DFT results

Crystal & Symmetry & Case & Functional & Remark & Result \\
\hline
α-cristobalite SiO$_2$ & P4$_1$2$_1$2, no. 92 & - & rSCAN & doubtful: it includes the strain energy of another functional's geometry & energy difference ΔE with respect to the P6222 phase -7.11 meV/atom \\
HgSnPb$_{2}$Te$_{4}$ & #65 & - & vdW-DF-C09 & - & N(E) within ~0.2 eV of E$_F$ 0.231 states/eV per atom \\
BaSrRhH$_5$ & Imm2, no. 44 & - & HSE06 & doubtful: the k-points may have missed a band edge, or a crossing of bands & calculated band gap 1.02 eV \\
InCuFe$_2$S$_4$ & I$\bar{4}$2m, no. 121 & - & PBEsol & - & N(E) within ~0.2 eV of E$_F$ 0.859 states/eV per atom; maximum spin magnetic moment on a single atom 2.692 μB \\
Hf$_3$In & P6$_3$/mmc, no. 194 & - & PBEsol & - & reflectivity at 589 nm 48.71 %; 589 nm refractive index 2.869; 193 nm refractive index 1.632; 193 nm extinction coefficient 1.975; wavenumber of the lowest-lying optical phonon at the Brillouin zone centre (negative if imaginary) 74.03 cm-1 \\
CoCu$_5$ & Cmmm, no. 65 & 5 GPa & PBEsol+SOC & - & N(E) within ~0.2 eV of E$_F$ 0.829 states/eV per atom; maximum spin magnetic moment on a single atom 1.163 μB; max. abs. orbital moment on a single atom 0.106 μB \\
SrAuSeF & P4/nmm & - & PBEsol & - & formation energy -1.92 eV/atom \\
Zr$_2$TiSe$_6$ & P$\bar{3}$1m, no. 162 & - & r²SCAN+rVV10 & - & average volume per atom 24.5 Å³ per atom \\
AuTaBr$_6$ & R$\bar{3}$, no. 148 & 8 GPa & HSE06 & doubtful & harmonic average of the effective mass of holes over crystal directions 0.500 mₑ \\
CoPt$_2$Ni$_6$ & C2/m, no. 12 & - & r²SCAN & doubtful: it includes the strain energy of another functional's geometry & formation energy -0.07 eV/atom \\
Bi$_4$SeS$_2$ & R$\bar{3}$m, no. 166 & - & r²SCAN+rVV10 & - & average volume per atom 29.1 Å³ per atom \\
CuGaSb & I4mm, no. 107 & - & r²SCAN+D3(BJ) & - & formation energy 0.26 eV/atom \\